LAK on r2SCAN geometries gives an O atom (bonded to 1 In and 2 Ga; to 1 In and 3 Ga without the defect; 2.11 Å from the defect) at an O vacancy (charge 0; the missing O was bonded to 3 Ga; nearest metals Ga at 1.6 Å, Ga at 2.0 Å, Ga at 2.1 Å, In at 3.3 Å and Ga at 3.4 Å) in amorphous In-Ga oxide (In:Ga = 1:2) (remark: such values missed their lab check; a learned potential made the glass; includes a lasting rearrangement of the glass) a quadrupole coupling C_Q of ¹⁷O of 2.47 MHz. DFT (r2SCAN) predicts that an O atom (bonded to 3 Ga; 3.28 Å from the defect) at interstitial H (charge +1; as a hydroxyl; nearest metals Ga at 2.3 Å, Ga at 2.6 Å, Ga at 2.8 Å, Ga at 2.8 Å and Ga at 2.8 Å) in amorphous In-Ga-O with In:Ga = 1:5 (remark: such values missed their lab check; a learned potential made the glass) has a quadrupole coupling C_Q of ¹⁷O of 3.77 MHz and a field-gradient asymmetry η of 0.84. HSE06 on r2SCAN geometries gives an O atom (bonded to 4 In; 3.93 Å from the defect) at interstitial H (charge -1; as H on metal; nearest metals In at 2.1 Å, In at 2.2 Å, In at 2.4 Å, In at 2.5 Å and In at 3.2 Å) in In$_{2}$O$_{3}$ in the amorphous phase (remark: such values missed their lab check; a learned potential made the glass; usually not the lowest form at this charge; includes a lasting rearrangement of the glass; the sign means little, as η is near 1) a quadrupole coupling C_Q of ¹⁷O of -2.51 MHz. LAK on r2SCAN geometries predicts that an O atom (bonded to 3 In; 2.81 Å from the defect) at an O vacancy holding two H (charge 0; as two H on metals; the missing O was bonded to 2 In and 1 Ga; nearest metals In at 1.8 Å, Ga at 2.0 Å, In at 2.9 Å, Zn at 3.1 Å and In at 3.3 Å) in amorphous multicomponent oxide with In, Ga and Zn cations in a mole ratio of 3:1:1 (remark: such values missed their lab check; a learned potential made the glass; includes a lasting rearrangement of the glass) has a quadrupole coupling C_Q of ¹⁷O of 3.06 MHz.